Compound & Space group & Case & Functional & Remark & Result \\
\hline
titanium trialuminide (TiAl$_3$) & I4/mmm & Li substitutional on Al, lowest-energy inequivalent site & PBEsol on r2SCAN geometries & not checked against measurements & solution energy (against bulk Li and bulk Al) 1.18 eV \\
the reaction Cu(hfac)(cod)* + H* → Cu(cod)* + Hhfac* on Cu(111) & - & Hhfac: hexafluoroacetylacetone (enol), cod: 1,5-cyclooctadiene, hfac: hexafluoroacetylacetonate & r2SCAN+rVV10//rev-vdW-DF2 & the same calculation in rev-vdW-DF2 missed its lab check; DFT didn't follow the whole path & activation barrier from the separately adsorbed reactants 0.75 eV \\